Simulation summary

Q: What does r2SCAN, from the Fermi surface give for tetragonal Zr2O3 (P-4m2, No. 115)?
A: The mean plasma frequency is 2.06 eV.